- diffusion of carbon via Si⁰–Si²⁺–O in Si(001)/SiO2 interface model B (entry 38, d(Si–Si) = 2.33 Å, ∠Si–O–Si = 147°): r2SCAN (CP2K, relaxed, arrangements: 3, force limit: 0.025, mesh basis: TZV2P, test path: True) activation barrier Ea for the diffusion jump 2.58 eV
- B hopping along Si⁰-Si¹⁺-O at a Si(110)/SiO2 interface, model B (entry 29: Si-Si 2.41 Å, Si-O-Si 133°): HSE06 (VASP, on relaxed structures, arrangements: 3, test path: True) activation barrier Ea for the diffusion jump 0.51 eV
- Si jump Si²⁺ → O → Si⁴⁺ in Si(110)/SiO2 interface model A (across no. 2, Si-O-Si bond angle of 128°): HSE06 (CP2K, on relaxed structures, arrangements: 3, test path: True) activation barrier Ea for the diffusion jump 1.58 eV
- lithium diffusion via the O–Si⁴⁺–O path around site 28 (∠Si–O–Si = 153° and 134°) in Si(001)/SiO2 interface model B with a net charge of +1: DFT-HSE06 activation barrier Ea for the diffusion jump 0.62 eV
- P jump between two O neighbors of Si⁴⁺ in amorphous SiO2 (structure A, around site 79, Si-O-Si = 137° and 138°): r2SCAN (VASP, on a learned potential's structure) activation barrier Ea for the diffusion jump 1.95 eV
- As migration at the rough Si(001)–SiO2 boundary (pathway Si2+–NH–Si4+, O replaced by NH, across 6, θ(Si–O–Si) = 132°): DFT-HSE06 activation barrier Ea for the diffusion jump 1.72 eV
- oxygen diffusion step along O–Si(IV)–O at the interface between (110) silicon and SiO2 (model B, around site no. 23, where the Si–O–Si angles are 139° and 128°): HSE06 (VASP, on relaxed structures, force limit: 0.015) activation barrier Ea for the diffusion jump 1.74 eV
- As migration along the Si⁰–Si²⁺–O path at a rough Si(001)/SiO2 interface (entry 27, Si–Si bond length 2.45 Å, Si–O–Si bond angle 142°): r2SCAN (CP2K, on a learned potential's structure, spin orbit: False) activation barrier Ea for the diffusion jump 2.08 eV
- Si¹⁺–O–Si⁴⁺ hop of sulfur in model A of the interface between (110) silicon and SiO2 (crossing path 28, Si–O–Si bond angle of 150°): PET-MAD (a learned potential) activation barrier Ea for the diffusion jump 1.71 eV
- Si⁰ → Si²⁺ → O hop of Sb in Si(110)/SiO2 interface model C (entry 46, d_Si-Si = 2.36 Å, θ_Si-O-Si = 141°): HSE06 (VASP, on a learned potential's structure, mesh: 2) activation barrier Ea for the diffusion jump 0.56 eV
- Se hop across Si-O-Si unit no. 16 (130°), along Si(IV)-O-Si(IV), in SiO2 glass (model B, strain -2.1%): HSE06 (VASP, on relaxed structures, cutoff ev: 600, fock grid: Normal, force limit: 0.02) activation barrier Ea for the diffusion jump 1.00 eV
- silicon atom hop along the Si⁰–Ge–O path, with Si³⁺ replaced by germanium, in model D of the Si(110)–SiO2 interface (entry 28, Si–Si length 2.34 Å and Si–O–Si bond angle 139°): r2SCAN (VASP, relaxed, force limit: 0.015, mesh: 3) activation barrier Ea for the diffusion jump 0.86 eV
- hydrogen moving along the Si(0)–Si(II)–O route at the model A (001) Si–SiO2 interface (entry 20, 2.36 Å Si–Si bond, 139° Si–O–Si angle, total charge +1): HSE06 (VASP, on relaxed structures, cutoff ev: 550, fock grid: Normal, force limit: 0.02, mesh: 3, test path: True) activation barrier Ea for the diffusion jump 0.96 eV
- Si²⁺–O–Si³⁺ diffusion path of Ge across bridge #12 (134° angle at O) at the model D Si(110)–SiO2 interface: PET-MAD (a learned potential) activation barrier Ea for the diffusion jump 0.73 eV
- gallium atom moving along the Si⁰–Si³⁺–O pathway in model A of the interface between (110) silicon and SiO2 (entry 34, with Si–Si distance 2.42 Å and Si–O–Si angle 143°): r2SCAN (CP2K, on a learned potential's structure, spin orbit: False) activation barrier Ea for the diffusion jump 1.68 eV
- (CH2)_O→Si⁴⁺→O hop of Si at the Si(001)–SiO2 interface (model A, around no. 7, θ(Si–O–Si) = 131°, 134°): r2SCAN (CP2K, on a learned potential's structure) activation barrier Ea for the diffusion jump 0.99 eV